With ωB97X-D3(BJ), we obtain for gaseous Mn(EtCp)2 (name: bis(ethylcyclopentadienyl)manganese) (remark: a ground state's spin is unsure) a shortest Mn-C distance (center to ligand) of 2.080 Å, a longest Mn-C distance (center to ligand) of 2.163 Å and a EtCp-Mn-EtCp angle of 180 degrees.

Calculations on gaseous MnCp(vtms)(CO)2 (vtms: vinyltrimethylsilane) with PBE0-D3(BJ) yield a shortest Mn-C distance (centre to ligand) of 1.763 Å, a longest Mn-C distance (centre to ligand) of 2.158 Å, an intrinsic atomic orbital charge on the central Mn of 0.65 e and a Bader charge on the central Mn of 0.95 e.

With ωB97X-D3(BJ), we obtain for gaseous MnMe(CO)2⁻ (quartet, anion of: dicarbonyl(methyl)manganese) a shortest Mn-C distance (center to ligand) of 1.923 Å, a longest Mn-C distance (center to ligand) of 2.111 Å, a smallest C-Mn-C angle of 74 degrees and a largest C-Mn-C angle of 143 degrees.

With PBE0-D3(BJ), we obtain for gaseous Mn2(CO)10 a shortest Mn-C distance (centre to ligand) of 1.782 Å, a longest Mn-C distance (centre to ligand) of 1.835 Å, an intrinsic atomic orbital charge on the central Mn of 0.39 e, a Bader charge on the central Mn of 0.89 e and a distance between the two central atoms of 2.892 Å.

With ωB97X-D3(BJ), we obtain for gaseous MnMe(CO)2 (name: dicarbonyl(methyl)manganese) a shortest Mn-C distance (center to ligand) of 2.042 Å, a longest Mn-C distance (center to ligand) of 2.061 Å, a smallest C-Mn-C angle of 94 degrees and a largest C-Mn-C angle of 133 degrees.

With PBE0-D3(BJ), we obtain for gaseous Mn(C5Me5)2 a shortest Mn-C distance (centre to ligand) of 2.065 Å, a longest Mn-C distance (centre to ligand) of 2.140 Å, an intrinsic atomic orbital charge on the central Mn of 0.80 e and a Bader charge on the central Mn of 0.91 e.

With ωB97X-D3(BJ), we obtain for gaseous MnCp2⁺ (triplet, cation of: bis(cyclopentadienyl)manganese) a shortest Mn-C distance (center to ligand) of 2.091 Å, a longest Mn-C distance (center to ligand) of 2.160 Å and a Cp-Mn-Cp angle of 180 degrees.